Calculated properties

With DFT (PBEsol), we obtain for Ta8Sn in #139 a mean density of states in a window of roughly ±0.2 eV centred on E_F of 1.029 states/eV per atom.
With DFT (PBEsol), we obtain for the (110) surface of PtNiAl2 in Fm-3m (4.2 Å film) a mean density of states in a window of roughly ±0.2 eV centred on E_F of 0.688 states/eV per atom.
Calculations on the (100) surface of YRh2As2 in P4/nmm (6.2 Å film) with AM05 yield a mean density of states in a window of roughly ±0.2 eV centred on E_F of 0.833 states/eV per atom.
With HSE06 hybrid DFT, we obtain for the (11-20) 4H hexagonal Ag surface (7.2 Å film) (remark: doubtful) a mean density of states in a window of roughly ±0.2 eV centred on E_F of 0.158 states/eV per atom.
With WC, we obtain for Hf2ZrC2N in #164 a mean density of states in a window of roughly ±0.2 eV centred on E_F of 0.165 states/eV per atom.
Calculations on the (001) surface of ZrPtSi2 in Cmcm (3.9 Å film) with DFT (PBEsol) yield a mean density of states in a window of roughly ±0.2 eV centred on E_F of 0.826 states/eV per atom.
With DFT (PBEsol), we obtain for the (110) NbAuAl surface in #107 (8.4 Å film) a mean density of states in a window of roughly ±0.2 eV centred on E_F of 0.565 states/eV per atom.
Calculations on the (11-20) TiMoC surface in #160 (4.5 Å film) with HISS yield a mean density of states in a window of roughly ±0.2 eV centred on E_F of 0.601 states/eV per atom.
Calculations on NdCoSi3 in #107 with HSE06 hybrid DFT yield a mean density of states in a window of roughly ±0.2 eV centred on E_F of 0.252 states/eV per atom, a spin polarisation of the electronic states near the Fermi level of -1.15 % and a largest atomic spin magnetic moment of 3.012 μ_B.
With DFT-LDA, we obtain for a two-dimensional structure of Ni2BiS in #51 (1 layer) a mean density of states in a window of roughly ±0.2 eV centred on E_F of 0.554 states/eV per atom.
Calculations on the (100) TaNbPd surface in #129 (6.5 Å film) with HSEsol+SOC yield a mean density of states in a window of roughly ±0.2 eV centred on E_F of 0.763 states/eV per atom.
Calculations on BaAg2Al in #166 with DFT (PBEsol) yield a mean density of states in a window of roughly ±0.2 eV centred on E_F of 0.550 states/eV per atom, a Fermi-surface average of v_F of 5.755 10⁵ m/s, a Hill-averaged shear modulus G_H of 19.72 GPa, a polycrystalline Young's modulus (Hill) of 51.79 GPa, a C11 of 97.27 GPa and a C12 of 37.73 GPa.